[r2SCAN] Si(111), with one OH on each top Si atom, recoil ejection of H from the surface, kick along the outward normal to the H atom, which has 1 H-O bond to the surface and lies 0.01 Å below the highest atom, 1.15 nm² cell at 0 K (remark: this method missed its lab check on differences between elements' cohesive energies): frozen-atom removal energy (to take neutral H far away with every atom frozen) = 4.52 eV
[RPBE on r2SCAN geometries] rearranged form of α-cristobalite SiO2(101) with NH2, recoil ejection of NH2 from the surface, COM kick to NH₂ along the outward normal, 1 N-Si bond to slab, group's N at depth 0.89 Å from topmost atom, A_cell = 1.63 nm², T = 0 K (remark: not checked against measurements): frozen-atom removal energy (to take neutral NH2 far away with every atom frozen) = 4.80 eV
[RPBE on r2SCAN geometries] H-terminated Si₀.₅Ge₀.₅(100)-(2×1) (one H per dimer atom), recoil ejection of H from the surface, H knocked outward at 0° to the surface normal, no atom higher, 1 H-Ge bond to the substrate, 1.22 nm² supercell at 0 K (remark: not checked against measurements): frozen-atom removal energy (to take neutral H far away with every atom frozen) = 2.96 eV